Simulation summary

AlN(0001), with three F for every four top Al atoms, etch step *AlF + *N + HF(g) + H2O(g) → *AlF-F + *N-H + H2O(g) (HF splitting its H-F bond over AlF and N, with H2O as the proton's relay), before the step, one N at the site has bonded Al neighbors at 1.91, 1.93, 1.94 and 1.95 Å, simulation cell area 1.00 nm²; RPBE//r2SCAN+rVV10 (remark: not checked against measurements; a higher saddle may lie on the way; a lower path may exist; other bonds change too; the polar slab has an unscreened field; the saddle covers only a later part of the step); intrinsic activation barrier (referenced to the adsorbed reactants) 2.58 eV; saddle-point energy relative to the separated-reactant asymptote 0.09 eV
hydroxylated MgO(111) with 13.1 bridging OH groups nm⁻², reaction O-H* + MoO2Cl2 → O-MoO2Cl* + HCl (first ligand exchange), slab model with a 0.91 nm² lateral cell; r2SCAN+rVV10 (remark: this method missed its lab check on barriers); transition-state energy relative to the adsorbed state 0.29 eV; ΔE<sub>TS</sub> with reactants at infinite separation as reference -0.96 eV; reverse barrier from an intermediate 0.73 eV; effective energy barrier including the desorption step (largest climb from any state to any later state) 0.54 eV
clean GaAs(001) with the c(4×4)β reconstruction, reaction Ga(CH3)3(g) → Ga(CH3)2* + CH3* (dissociative adsorption) at the two atoms of one dimer (bare As and bare As), central member of a block of dimers, supercell area 1.28 nm²; RPBE//r2SCAN+rVV10 (remark: r2SCAN+rVV10 missed its lab check on barriers); transition-state energy relative to the adsorbed state 1.59 eV; ΔE<sub>TS</sub> with reactants at infinite separation as reference 1.80 eV; E<sub>a</sub>,rev 1.67 eV; effective energy barrier (largest climb from any state to any later state on the path) 1.80 eV
Si(001)-(2×1) with H on the surrounding sites and one Ga atom in the nearest non-bonded equivalent top-layer site, reaction SiH2Cl2(g) → SiH2Cl* + Cl* (dissociative adsorption) at the two atoms of one dimer (bare Si and bare Si), bare Ga (no H), cell area 2.36 nm²; HSE06-D3(BJ)//r2SCAN+rVV10 (remark: r2SCAN+rVV10 missed its lab check on barriers); transition-state energy relative to the adsorbed state 0.11 eV; ΔE<sub>TS</sub> with reactants at infinite separation as reference -0.56 eV; E<sub>a</sub>,rev 2.06 eV; effective energy barrier (largest climb from any state to any later state on the path) 0.11 eV
clean (001)-oriented slab of monoclinic WO<sub>3</sub>, etch step HF(g) → F (on 1 W) + H (on 1 O) (HF splitting its H-F bond, starting over W and O), periodic surface cell, 1.08 nm² in area; RPBE//r2SCAN+rVV10 (remark: not checked against measurements); ΔE‡ relative to the adsorbed state 0.57 eV; saddle-point energy relative to the separated reactants 0.45 eV; reverse reaction barrier 0.12 eV
α-cristobalite SiO2(101) with 4.9 single silanols per nm², etch step (*O)3Si(OH) + H2O(g) + NH3(g) → (*O)2Si(OH)2 + *OH + NH3(g) (H2O breaking the Si-O back bond, with NH3 as the proton's relay), 1.63 nm² cell; rev-vdW-DF2//r2SCAN+rVV10 (remark: r2SCAN+rVV10 missed its lab check on barriers); intrinsic activation barrier (referenced to the adsorbed reactants) 1.04 eV; saddle-point energy relative to the separated-reactant asymptote -0.22 eV; backward barrier from the surface-bound products 0.20 eV
bare Ru(0001), reaction PhSH → S* + C6H5* + H* (in which further bonds part too; PhSH = benzenethiol), 1.01 nm² cell; RPBE//r2SCAN+rVV10 (remark: r2SCAN+rVV10 missed its lab check on barriers); ΔE‡ (from the adsorbed state) 0.40 eV; ΔE‡ relative to the separated reactants -0.47 eV
Cu<sub>2</sub>O(100) with 5.6 bridging OH/nm² (model of native copper oxide), reaction O-H* + Mo(C6H6)2 → O-Mo(C6H6)(C6H6·H)*, 1.43 nm² of surface per supercell; rev-vdW-DF2//r2SCAN+rVV10 (remark: r2SCAN+rVV10 missed its lab check on barriers; a lower path may exist); ΔE‡ (from the adsorbed state) 1.55 eV
SiBCN glass (H atomic fraction 8%, model stoichiometry Si<sub>28</sub>B<sub>24</sub>N<sub>54</sub>C<sub>8</sub>H<sub>10</sub>), reaction Si-C + H2 → Si-H + H-C of one molecule with one Si-C bond, via the lowest-energy TS located among the bonds studied; r2SCAN+rVV10 (remark: barely checked against measurements; the glass is a bond-switching model; this glass's gap and easiest reactions may be those of defects; probably about 0.2 eV too low, to judge by coupled cluster on molecules; the attacked bond doesn't fully break); energy barrier relative to the most stable pre-reaction complex at the bond 0.95 eV
otherwise Cl-passivated Si(001)-2×1 surface, reaction Ge2H6(g) → GeH3* + GeH3* (dissociative adsorption) at the two atoms of one dimer (bare Si and bare Si), slab model with a 2.36 nm² lateral cell; HSE06-D3(BJ)//r2SCAN+rVV10 with a ωB97M-V cluster correction (remark: r2SCAN+rVV10 missed its lab check on barriers; a lower path may exist); transition-state energy relative to the adsorbed state 1.02 eV; ΔE<sub>TS</sub> with reactants at infinite separation as reference 0.15 eV; E<sub>a</sub>,rev 2.95 eV
clean (111) facet of Cu, reaction C2H3O2* + NH3 → AcOH + NH2* at a full inhibitor layer of acetic acid (bound by AcOH → C2H3O2* + ½ H2; 6.7 per nm²), 1.48 nm² of surface per supercell; RPBE//r2SCAN+rVV10 (remark: r2SCAN+rVV10 missed its lab check on layers' densities and losses; includes a rearrangement of the surface; other bonds change too); ΔE‡ (from the adsorbed state) 0.42 eV
otherwise clean GaN(10-10) surface, reaction In(CH3)2* → InCH3* + CH3* (decomposition of an adsorbed fragment; the group's CH3 moves to a surface Ga atom that is three or more bonds from its site, and its In atom bonds to a surface N atom that is two bonds from its site) at two bonded surface atoms (Ga-H and N-In(CH3)2), slab model with a 1.32 nm² lateral cell; ωB97M-V//r2SCAN+rVV10 (remark: r2SCAN+rVV10 missed its lab check on barriers; the surface rearranged as it relaxed); activation barrier 0.17 eV; E<sub>a</sub>,rev 0.36 eV